Q: What does PBEsol ΔSCF on r2SCAN+rVV10 geometries give for a surface Al atom (bonded to 3 N, and to O of the adsorbate; 1.7 Å below the adsorbate-free surface's top heavy atom) beside intact adsorbed EtOH on AlN(0001) surface with three F atoms per four surface Al atoms (coverage = 1.00/nm2) (remark: its lab check passed, but had no case like this; the slab has an unscreened polarization field; the slab's own field lowers the top's lines by roughly 0.55 eV against the substrate's; a bond of the surface opens)?
A: The binding energy offset of the aluminum 2p3/2 photoemission peak from the substrate's own peak is 0.27 eV.

Task: estimate the HSE06 ΔSCF on r2SCAN+rVV10 geometries result for an Al atom (in C4H10Al; bonded to 2 C, and to 2 O of the surface) of the adsorbed product of the step O-H* + AlEt3 → O-AlEt2* + C2H6 on hydroxylated (0001) slab of hexagonal La2O3 (OH coverage: 10.0 nm⁻²) (coverage = 0.83/nm2) (remark: not checked against measurements; one of several forms of this termination; the surface is metastable, as it has a lower form; the product may have lower forms; a little less sure, as it converged slowly).
Answer: Al 2p3/2 core-electron binding energy shift (ΔCEBE) from Al attached to 3 C in gaseous Al(C2H5)3 -2.67 eV

Task: estimate the r2SCAN ΔSCF on r2SCAN+rVV10 geometries result for a surface Al atom (bonded to 4 O, and to Cl of the adsorbate; 1.0 Å below the adsorbate-free surface's top heavy atom) beside intact adsorbed BCl3 on bare amorphous Al2O3 substrate (coverage = 0.90/nm2) (remark: its lab check passed, but had no case like this; one small patch, and a learned potential made the glass; at best metastable, as a reacted form is lower; a bond of the surface opens).
Answer: binding energy offset of the aluminum 2p3/2 photoemission peak from the substrate's own peak 0.93 eV, initial-state component of the Al 2p3/2 binding energy shift with respect to the substrate line 0.93 eV and Al 2p3/2 XPS shift due to final-state effects, measured from the substrate's own peak 0.00 eV

Q: What does HSE06 ΔSCF on r2SCAN+rVV10 geometries give for an Al atom (in CH3AlCl; bonded to C and Cl, and to 2 O of the surface) of the adsorbed product of the step O-H* + AlMe2Cl → O-AlMeCl* + CH4 on hydroxylated m-ZrO2(-111) at a bridging OH coverage of 4.5 nm⁻² (coverage = 0.75/nm2) (remark: not checked against measurements; the product may have lower forms)?
A: The Al 2p3/2 photoelectron binding-energy shift ΔEb, taking Al bonded to 2 C and Cl in gaseous AlCl(CH3)2 as zero is -2.45 eV.

Task: estimate the RPBE ΔSCF on r2SCAN+rVV10 geometries result for an Al atom (bonded to 9 Cu of the surface) of the adsorbed product of the step AlMe* → Al* + Me* (earlier: AlMe3 monomer dissociates at its bond to Me, then the fragment gives Me to the face) on pristine copper (111) substrate (coverage = 1.14/nm2) (remark: not checked against measurements; the product may have lower forms).
Answer: core-level Al 2p3/2 binding-energy shift (relative to Al bonded to 3 C in gaseous AlMe3, after adding the adsorbate-free surface's work function) -2.23 eV

Task: estimate the r2SCAN ΔSCF on r2SCAN+rVV10 geometries result for an Al atom (in AlClHO; bonded to O and Cl, and to 2 O of the surface) of the adsorbed product of the step O-AlMeCl* + H2O → O-AlCl(OH)* + CH4 (earlier: AlMe2Cl monomer binds at O-H and loses Me as CH4) on hydroxylated monoclinic HfO2(-111), with 2.3 terminal OH and 2.3 bridging OH per nm² (coverage 0.76 per nm²) (remark: not checked against measurements; the product may have lower forms).
Answer: Al 2p3/2 photoelectron binding-energy shift ΔEb, taking Al bonded to 2 C and Cl in gaseous AlCl(CH3)2 as zero -0.86 eV, initial-state contribution to the Al 2p3/2 core-level shift relative to Al bonded to 2 C and Cl in gaseous AlMe2Cl 0.20 eV and relaxation part of the Al 2p3/2 core-level binding-energy shift relative to Al with 2 C and Cl neighbors in isolated gas-phase (CH3)2AlCl -1.06 eV

Q: What does RPBE ΔSCF on r2SCAN+rVV10 geometries give for a surface Al atom (bonded to 6 Ru and 3 Al, and to C and 2 Co of the adsorbate; level with the adsorbate-free surface's top heavy atom) beside intact adsorbed dicobalt hexacarbonyl tert-butylacetylene on bare RuAl(110) (coverage 1.00 per nm²) (remark: its lab check passed, but had no case like this; partly dissociated, with a bond stretched by over 18%; at best metastable, as a reacted form is lower)?
A: The binding energy offset of the aluminum 2p3/2 photoemission peak from the substrate's own peak is 0.48 eV.

Q: What does r2SCAN ΔSCF on r2SCAN+rVV10 geometries give for a surface Al atom (bonded to 6 Ni and 2 Al, and to Cl of the adsorbate; 0.1 Å above the adsorbate-free surface's top heavy atom) beside intact adsorbed WOCl4 on bare NiAl(110) surface (coverage = 1.08/nm2) (remark: its lab check passed, but had no case like this; partly dissociated, with a bond stretched by over 18%)?
A: The binding energy offset of the aluminum 2p3/2 photoemission peak from the substrate's own peak is 0.40 eV, the initial-state component of the Al 2p3/2 binding energy shift with respect to the substrate line is 0.44 eV and the Al 2p3/2 XPS shift due to final-state effects, measured from the substrate's own peak is -0.04 eV.

Q: What does PBEsol ΔSCF on r2SCAN+rVV10 geometries give for an Al atom (in C2H6Al; bonded to 2 C, and to F and O of the surface) of reacted AlMe2Cl (split into C2H6Al (on F, O and Zn) and Cl (on Zn)) on fluorinated wurtzite ZnO(10-10) with 11.9 F per nm² (coverage = 0.75/nm2) (remark: not checked against measurements; the surface is metastable, as it has a lower form; other products may be lower)?
A: The Al 2p3/2 photoelectron binding-energy shift ΔEb, taking Al bonded to 2 C and Cl in gaseous AlCl(CH3)2 as zero is -0.57 eV.

Q: What does RPBE ΔSCF on r2SCAN+rVV10 geometries give for an Al atom (in CH3Al; bonded to C, and to N of the surface) of the adsorbed product of the step AlMe2* → AlMe* + Me* (earlier: AlMe3 monomer dissociates at its bond to Me) on bare TiN(100) surface (coverage = 0.86/nm2) (remark: not checked against measurements; the program warned about the relaxation's electronic state; the product may have lower forms)?
A: The core-level Al 2p3/2 binding-energy shift (relative to Al bonded to 3 C in gaseous AlMe3, after adding the adsorbate-free surface's work function) is -4.30 eV.

Q: What does HSE06 ΔSCF on r2SCAN+rVV10 geometries give for an Al atom (in C2H6Al; bonded to 2 C, and to 2 P of the surface) of the adsorbed product of the step AlMe3 → AlMe2* + Me* on bare InP(110) surface (coverage = 0.68/nm2) (remark: not checked against measurements; the product may have lower forms)?
A: The aluminum 2p3/2 core-electron binding energy shift (ΔCEBE) from Al bonded to 3 C in an isolated Al(CH₃)₃ molecule is -1.38 eV.

Task: estimate the CCSD(T) with a fixed core hole on r2SCAN+rVV10 geometries result for an Al atom (bonded to Cl) of gaseous aluminium monochloride (AlCl) (molecule in vacuo) (remark: its lab check passed, but lacked some of these elements).
Answer: Al 2p3/2 binding energy shift relative to Al bonded to 3 Cl in gas-phase AlCl3 -0.98 eV